Computed values

- Ti2PS2 in R-3m, rhombohedral, nanosheet, 3 layers: vdW-DF3-opt2 calculated band gap E_g 0.00 eV
- Ni2Si in Fm-3m: HSE calculated band gap E_g 0.00 eV [measured: Ni2Si (Pnma): band gap 0 eV (metallic, no gap)]
- AgAu8Pd2 (100) surface in C2/m, monoclinic, 14.0 Å film: HISS calculated band gap E_g 0.00 eV
- Pt2PdNi6 in P42/mnm, (100) surface, 7.7 Å film: GGA-PBEsol calculated band gap E_g 0.00 eV
- Ru4Ni in Immm, (001) surface, 13.1 Å film: HSE calculated band gap E_g 0.00 eV
- Cu2MgSe2 (11-20) surface in R-3m, rhombohedral, 7.8 Å film: r2SCAN+D3(BJ)-ATM calculated band gap E_g 1.16 eV
- Ca2AgCu4As3 in P-4m2: r²SCAN calculated band gap E_g 0.00 eV
- SnPdRh2 (100) surface in I4/mmm, tetragonal, 8.1 Å film: r2SCAN+rVV10 calculated band gap E_g 0.00 eV
- InAl4Sb5 in I-4, (100) surface, 19.7 Å film: r²SCAN calculated band gap E_g 0.66 eV
- Ni3Pt2Fe3Mn2 (110) surface in P4mm, tetragonal, 5.5 Å film: HSE (remark: not the ground state) calculated band gap E_g 0.00 eV
- Ga2Zn3Ag3 (010) surface in C2/m, monoclinic, 6.8 Å film: r²SCAN calculated band gap E_g 0.00 eV
- BaAuSn, (11-20) film, about 12 Å thick, with Si for the outermost Sn: HSE calculated band gap E_g 0.00 eV
- AgBa2 (10-10) surface in P-3m1, trigonal, 12.3 Å film: r2SCAN+SOC calculated band gap E_g 0.00 eV
- Cu2Pt3 (110) surface in P4/m, tetragonal, 12.9 Å film: rev-vdW-DF2 calculated band gap E_g 0.00 eV
- InCu4Pd7 (001) surface in P-1, triclinic, 19.8 Å film: HSE calculated band gap E_g 0.00 eV
- CeBaN2 (11-20) surface in P6_3/mmc, hexagonal, 7.3 Å film: HSE calculated band gap E_g 1.30 eV